Simulation summary

Crystal	Symmetry	Case	Functional	Remark	Result
near-interface In dangling bond back-bonded to two As and two O atoms at Al₂O₃ on In-terminated InAs(001)	-	1.0 Å into the InAs from interface 1, the upper cation-terminated (001) face of InAs against Al2O3, total charge 0, reaction: In• + NH3 → In-NH2 + H	HSE06	one path at one site in one model; the released atom ends up bonded, not free; an end point may not be fully relaxed; may include a change elsewhere in the stack; not checked against measurements	reverse barrier 1.00 eV
amorphous In-Ga-Zn oxide (In:Ga:Zn = 3:2:1)	-	In atom (bonded to 6 O; 3.64 Å from the defect) at interstitial H (charge -1; as H on metal; nearest metals Ga at 1.7 Å, In at 2.1 Å, In at 2.1 Å, In at 2.9 Å and Ga at 3.2 Å)	LAK on r2SCAN geometries	such values missed their lab check, which had only other elements; a learned potential made the glass; usually not the lowest form at this charge	C_Q (e²qQ/h) of ¹¹⁵In -214 MHz
NiAl	Pm-3m, no. 221	Iᵢ diffusion, I on an Al site with the Al atom pushed out at rest, highest saddle for 3D diffusion, I coordinated by 8 Ni and 6 Al, host Al and Ni displaced from lattice sites	r2SCAN	rough, from a coarse k-mesh	relaxation volume 38.3 Å3
gaseous CoF(NH2)	-	name: amidofluorocobalt	G0W0@ωB97X-D3(BJ)//ωB97X-D3(BJ)	not checked against measurements	IE of occupied level 7, numbered from the top with degenerate levels merged 12.7 eV; IE of occupied level 8, numbered from the top with degenerate levels merged 13.1 eV; IE of occupied level 9, numbered from the top with degenerate levels merged 13.3 eV; IE of occupied level 10, numbered from the top with degenerate levels merged 13.3 eV; IE of occupied level 11, numbered from the top with degenerate levels merged 13.5 eV; IE of occupied level 12, numbered from the top with degenerate levels merged 13.6 eV
a P vacancy near the interface of HfO2 on In-terminated InP(001)	-	2.0 Å into the InP from interface 2, the lower cation-terminated (001) face of InP against HfO2, at a site bonded to 4 In	HISS	one site in one model; shallow levels aren't counted; includes a wider rearrangement of the stack	energetically favoured charge state with E_F at the top of the InP valence band 3 e; most stable defect charge when the Fermi energy is at the bottom of the InP conduction band -1 e
gas-phase reaction Hf(CH3O)(MeCp)2(CH3) + cyclo[OSiH2OSiH2OSiH2] → Hf(OSiH2OSiH2OSiH2OCH3)(MeCp)2(CH3)	-	second reactant: a molecular model of a siloxane ring of three Si; surface modeled: silica	transition-state theory with Eckart tunneling on PW6B95-D3(BJ)//ωB97X-D3(BJ)	not checked against measurements; overstated, as the saddle lies below the reactants	decadic logarithm of the reaction rate constant in cm³ per molecule per second at 100 °C in the high-pressure limit -17.0; decadic logarithm of the reaction rate constant in cm³ per molecule per second at 200 °C in the high-pressure limit -17.1; decadic logarithm of the reaction rate constant in cm³ per molecule per second at 300 °C in the high-pressure limit -17.2; decadic logarithm of the reaction rate constant in cm³ per molecule per second at 400 °C in the high-pressure limit -17.1
WO₃ glass	-	reaction W-O + HCl → W-Cl + H-O of one molecule with one W-O bond, at one typical W–O bond of length 1.69 Å, with 5 O on the attacked W and 1 W on the leaving O	rev-vdW-DF2 on r2SCAN+rVV10 geometries	the same calculation in r2SCAN+rVV10 missed its lab check on reaction energies; a learned potential made the glass; its cells are open ones, with large voids; the search is unsure in glasses with a metal; the attacked bond doesn't fully break	net reaction energy E_rxn (reference: molecule in vacuum and empty glass matrix, negative values favorable) -0.12 eV
initial complex of TaI₅ with SiH(CH₃)₃ on the gas-phase ligand-exchange pathway to TaHI₄ + SiI(CH₃)₃	-	spin-zero state	ωB97M-V//ωB97X-D3(BJ)	not checked against measurements	enthalpy at 298 K with respect to the infinitely separated reactants -53.2 kJ mol⁻¹